Computed values

formula  symmetry  method  result
orthorhombic RuRh₂Al₄  Cmmm, orthorhombic  PBEsol  D(E) averaged from about 0.2 eV below to about 0.2 eV above E_F 0.386 states/eV per atom; isotropic shear modulus μ (Hill approximation) 83.14 GPa; Hill-averaged Young's modulus 215.2 GPa; isotropic Poisson ratio (VRH) 0.294; polycrystalline longitudinal sound velocity 6.502 km s⁻¹; v_t (polycrystal) 3.509 km s⁻¹
monoclinic PtNiS₄  C2/m, monoclinic  SCAN+rVV10  D(E) averaged from about 0.2 eV below to about 0.2 eV above E_F 0.261 states/eV per atom